Calculated properties

With r²SCAN, we obtain for Ir on Ti's site in tetragonal SrTiO3 (I4/mcm) (net spin 2 μB at charge +1 and 1 μB at charge 0) (remark: depends on the cell's size; may include a distortion of the host itself; such values missed their lab check) a structural relaxation energy of the q = +1 state from the atomic positions of the q = 0 state of 0.72 eV, a Huang–Rhys factor S for relaxation in charge state +1 from the geometry of charge state 0 of 13, an effective vibrational quantum ħΩ at charge +1 along the generalized coordinate Q between charge states +1 and 0 of 42 meV, a structural relaxation energy of the q = 0 state from the atomic positions of the q = +1 state of 0.73 eV, a Huang–Rhys factor S for relaxation in charge state 0 from the geometry of charge state +1 of 13 and an effective vibrational quantum ħΩ at charge 0 along the generalized coordinate Q between charge states +1 and 0 of 43 meV.

With harmonic transition-state theory on r²SCAN+rVV10//rev-vdW-DF2, we obtain for the reaction Al(C₂H₅)₃* + RuF₅* → Al(C₂H₅)₃F* + RuF₄* on the Al/Ru-terminated RuAl(110) surface (remark: the same calculation in rev-vdW-DF2 missed its lab check on barriers; a bond is so stretched that an adsorbate may be little more than its pieces; the energy of spin polarization is rev-vdW-DF2's; the slab's lower magnetic state isn't used; further bonds break past the saddle) a log10 k_b (s⁻¹ per site, unit coverages) at 300 °C of -2.1.

With RPBE//rev-vdW-DF2, we obtain for the reaction 5 Ti(CH3)Cl3(g) + 27/2 Si2Cl6(g) + 5/2 H2(g) → Ti5Si3(s) + 24 SiCl4(g) + 5 CH4(g) (remark: this method missed its lab check, putting depositions too far uphill) a ΔE_elec of reaction of -3.77 eV, a Gibbs reaction energy at 200 °C, all gases at 1 bar each of -6.64 eV, a Gibbs reaction energy at 300 °C, all gases at 1 bar each of -7.23 eV and a Gibbs reaction energy at 400 °C, all gases at 1 bar each of -7.77 eV.

With HSE06-D3(BJ)//r²SCAN+rVV10, we obtain for the reaction O-H* + GaEt3 → O-GaEt2* + C2H6 (first ligand exchange) on amorphous InGaZnO₄ with a surface OH density of 6.9 nm⁻² (cell area 1.16 nm²) (remark: one patch of a glass that a learned potential made) a lowest unoccupied orbital energy of the slab on the vacuum scale after the step, once any gaseous product has left of -3.81 eV.

With RPBE//rev-vdW-DF2, we obtain for AlCpI2 adsorbed on Al-terminated NiAl(100) (remark: the same calculation in rev-vdW-DF2 missed its lab check; an adsorbate's ring lies on the surface, and has nearly left its metal) an adsorption energy E_ads (negative = bound) of -1.78 eV and a formation energy ΔE_f with respect to solid aluminum and gaseous CH₄, HI and H₂ of 2.84 eV.

Calculations on the hfac (hexafluoroacetylacetonate) H-loss step Rh(hfac)(CO)₂* → Rh(CF₃C(O)CC(CF₃)O)(CO)₂* + H* on Rh(111) precovered with 15.9 Zn per nm² (1.57 nm² cell, hfac: hexafluoroacetylacetonate) with harmonic transition-state theory on optB88-vdW//rev-vdW-DF2 (remark: the same calculation in rev-vdW-DF2 missed its lab check on clean surfaces' barriers; the barrier may be too high, as the path starts above the reactants' lowest state; may be too fast, as any rise to the separated fragments isn't counted) yield a log10(k_f/s⁻¹) at 200 °C of -12.3, a log10(k_f/s⁻¹) at 300 °C of -7.6, a log10(k_f/s⁻¹) at 400 °C of -4.3 and a log10 of the reactive sticking coefficient at 300 °C of -15.9.

Calculations on the vacancy-lanthanum pair (V_O–La_Al) in sapphire (Al₂O₃) (charge +1, spin 1/2, about C1 symmetry, nucleus: La with 10 O at 2.15 to 3.00 Å, part of the defect, 2.99 Å from the atom with the most spin) with PBEsol on HSE06 geometries (remark: the isotropic part lacks core polarization) yield a ¹³⁹La isotropic hyperfine coupling constant of 511 MHz and an anisotropic HF constant b of ¹³⁹La (defined by A∥ = a + 2b) of 78.0 MHz.

With r²SCAN on HSE06 geometries, we obtain for the magnesium-fluorine pair (Mg_Si–F_C) in 4H-SiC (No. 186) (4H polytype, charge 0, spin 1/2, on the hexagonal site of C and the quasi-cubic site of Si, about C1 symmetry, nucleus: Si with 3 C at 1.85 to 1.86 Å, with the most spin) (remark: this charge is never the stable one; the isotropic part lacks core polarization) a ²⁹Si isotropic hf coupling (A_xx + A_yy + A_zz)/3 of -366 MHz and a b(²⁹Si) (A∥ = a + 2b) of -61.3 MHz.

With r²SCAN, we obtain for substitutional Co on Ir sites at the IrAl(110)/O-terminated α-quartz SiO₂(0001) coincidence interface (on the most strongly compressed Ir site, 1.27 nm²/solute, 10:6 matched surface cells, rotated 0°, SiO₂ strained by 1.4%/-0.6%) (remark: not checked against measurements; an idealized interface, with no sites tried inside the SiO2; the partner has distorted; the host has moments that may be an artifact) a ΔE_seg from a substitutional site in bulk IrAl (negative = attractive) of 0.51 eV.

With a collision-limit estimate on r²SCAN-D4//PBE0-D3(BJ), we obtain for the gas-phase reaction SnCp2 → SnCp + Cp (remark: not checked against measurements) an upper-limit estimate of log10(k_∞ / s⁻¹) at T = 200 °C of -8.9, an upper-limit estimate of log10(k_∞ / s⁻¹) at T = 300 °C of -3.9 and an upper-limit estimate of log10(k_∞ / s⁻¹) at T = 400 °C of -0.4.

With r²SCAN-D4//ωB97X-D3(BJ), we obtain for the reactant complex of the gas-phase abstraction Ru(cymene)(chd) + OH → Ru(cyclo[CH2CHCHCHCHCH])(cymene) + H2O (doublet; chd: 1,3-cyclohexadiene, cymene: p-cymene) (remark: not checked against measurements) a ΔH(298 K) relative to separated reactants of -160.6 kJ/mol.

Calculations on NbCp adsorbed on Si-terminated NbSi2(10-12) precovered with 15.6 Si per nm² (1.53 nm² cell) with RPBE//rev-vdW-DF2 (remark: the same calculation in rev-vdW-DF2 missed its lab check on clean surfaces; the layer is metastable) yield a reaction energy of formation from solid niobium, gaseous CH₄ and gaseous H₂ of 5.11 eV and a ΔE_ads relative to the clean surface (positive = weaker adsorption) of 0.73 eV.

Calculations on an O atom (bonded to 5 Zn at 2.02 to 2.16 Å) in amorphous In-Zn oxide (In:Zn = 1:5) (defect-free, quenched sample 5) with LAK on r²SCAN geometries (remark: such values missed their lab check; a learned potential made the glass) yield a ¹⁷O C_Q of 2.16 MHz.

Calculations on thermal ALD of Co on Co(0001) from CoCl2, then SiH4 (doses: 10 Pa for 2 s then 100 Pa for 10 s, with 5 s purges) with a mean-field microkinetic model on optB88-vdW//rev-vdW-DF2 (worse than guessing on published processes) (remark: this model missed its lab check; growth may be false or begin too cold, as the functionals may put it too far downhill; some by-products' volatility is assumed) yield a bottom of the ALD process temperature window, scan of 50–400 °C of 75 °C and an ALD window upper limit (scan range 50–400 °C) of 400 °C.

Calculations on the vacancy-yttrium pair (V_O–Y_Zr) in zircon (ZrSiO₄) (lowest-energy configuration for each charge state) with DD-r²SCAN (remark: not checked against measurements) yield a lowest eigenvalue of the elastic dipole tensor in charge state +1, with the Fermi level at the VBM (positive for lattice expansion) of 5.4 eV, a P_2 (principal elastic dipole components ordered P_1 ≤ P_2 ≤ P_3, positive = expansive), q = +1, E_F = E_VBM of 10.3 eV and a highest elastic dipole principal value for the defect with charge +1, Fermi level at the top of the valence band (expansion positive) of 19.8 eV.

With r²SCAN, we obtain for barium incorporated on the tantalum sublattice in orthorhombic SrBi₂Ta₂O₉ (No. 36) a shortest Ba–O bond length, q = +1 of 2.47 Å, a Ba dopant offset from the lattice site at q = +1 of 1.18 Å, a shortest Ba–O bond length, q = -1 of 2.42 Å, a Ba dopant offset from the lattice site at q = -1 of 1.07 Å, a shortest Ba–O bond length, q = -3 of 2.40 Å and a Ba dopant offset from the lattice site at q = -3 of 0.60 Å.

With r²SCAN, we obtain for an O atom (bonded to 3 In; 3.69 Å from the defect) at interstitial H (charge -1; as a hydroxyl; nearest metals In at 2.6 Å, In at 2.8 Å, In at 2.8 Å, In at 2.8 Å and In at 3.2 Å) in a-In-Zn-O (cation ratio In:Zn = 2:1) (remark: not checked against measurements; a learned potential made the glass; it may ionize in a larger cell; metals trap two of the electrons, and in HSE06 such forms are almost never as stable as charge +1; includes a lasting rearrangement of the glass; without the cell's charged background, about 0.2 eV higher per unit of positive charge; with the core hole its sign may differ) an initial-state ΔBE(O 1s) vs. the O mean in the defect-free film of -0.99 eV and an initial-state O 1s core-level shift (CLS) from the same atom's binding energy in the pristine structure of -0.78 eV.

Calculations on the etch step CHF3(g) → CHF2 (on 1 O and 1 Ru) + F (on 1 Ru) (CHF3 breaking its C-F bond) on clean (110) surface of RuO₂ (1.18 nm² supercell) with transition-state theory on RPBE//r²SCAN+rVV10 (remark: not checked against measurements; its electronic state is in doubt; r2SCAN+rVV10's magnetism here may be an artefact) yield a log10 of the reaction rate per free site (s⁻¹) from the gas at 1 Torr and 25 °C of -30.1, a log10 of the reaction rate per free site (s⁻¹) from the gas at 1 Torr and 250 °C of -16.7 and a log10 of the reaction rate per free site (s⁻¹) from the gas at 1 Torr and 600 °C of -9.3.

With HSE, we obtain for the boron-aluminum pair (B_Si–Al_Si) in β-Si₃N₄ (lowest-energy configuration for each charge state) (remark: not checked against measurements) a formation energy relative to the unstrained crystal at -1.5% hydrostatic volume strain, defect charge 0 of -16 meV, a formation energy relative to the unstrained crystal at +1.5% hydrostatic volume strain, defect charge 0 of 2 meV, a formation energy at -2% (001) biaxial strain relative to the unstrained crystal, q = 0 of 318 meV, a formation energy at +2% (001) biaxial strain relative to the unstrained crystal, q = 0 of -503 meV, a change in defect formation energy at -1% strain under uniaxial stress along [100] for charge state 0, most favorable orientation of -23 meV and a change in defect formation energy at +1% strain under uniaxial stress along [100] for charge state 0, most favorable orientation of -143 meV.

With HSE06 on r²SCAN geometries, we obtain for an In atom (bonded to 6 O; 2.57 Å from the defect) at interstitial H (charge -1; as a hydroxyl; nearest metals Zn at 2.2 Å, In at 2.3 Å, In at 2.6 Å, In at 2.8 Å and In at 3.4 Å) in amorphous In-Zn oxide (In:Zn = 5:1) (remark: such values missed their lab check, which had only other elements; a learned potential made the glass; it may ionize in a larger cell; metals trap two of the electrons, and in HSE06 such forms are almost never as stable as charge +1) a ¹¹⁵In C_Q of 246 MHz.

Calculations on gaseous Cr(CO)5(PF3) (name: pentacarbonyl(trifluorophosphine)chromium) with binary-encounter-Bethe (BEB) theory on Hartree-Fock orbitals with an ωB97M-V threshold (remark: not checked against measurements; its ionization threshold is unsure) yield a σ_max (total electron-impact ionization) of 20.2 Å² and a peak position of the electron-impact ionization cross section of 106 eV.

Calculations on the reaction NiCp2(g) + 43/4 O2(g) → Ni(s) + 10 CO2(g) + 7/2 H2(g) + 3/2 H2O(g) with RPBE//rev-vdW-DF2 (remark: this method missed its lab check, putting depositions too far uphill) yield a ΔE_elec of reaction of -44.52 eV, a Gibbs reaction energy at 200 °C, all gases at 1 bar each of -46.30 eV, a Gibbs reaction energy at 300 °C, all gases at 1 bar each of -46.61 eV and a Gibbs reaction energy at 400 °C, all gases at 1 bar each of -46.95 eV.

With HSE06 on r²SCAN geometries, we obtain for an O atom (bonded to 2 In and 1 Ga; 3.04 Å from the defect) at an O vacancy (charge 0; the missing O was bonded to 3 In and 1 Ga; nearest metals In at 1.7 Å, In at 2.0 Å, In at 2.4 Å, Ga at 2.4 Å and Ga at 3.4 Å) in a-In-Ga-O (cation ratio In:Ga = 1:1) (remark: such values missed their lab check; a learned potential made the glass) a ¹⁷O C_Q of 4.94 MHz.

With r²SCAN+rVV10, we obtain for a shorted capacitor of polar (Pca21) Hf0.5Zr0.5O2 (001) between Ti-ended TiN(111) electrodes (8 cation planes thick, ordered alloy, rock-salt TiN strained to fit the film, abrupt single-domain model, polarization counted from cubic fluorite, with 1/2 O added for each outermost cation at its top interface, polarized toward the top interface) (remark: the same calculation in HSE06 missed its lab check; electrons in the film probably pin an interface's barrier) an electron barrier Φ_e at the interface with positive bound polarization charge of 0.48 eV.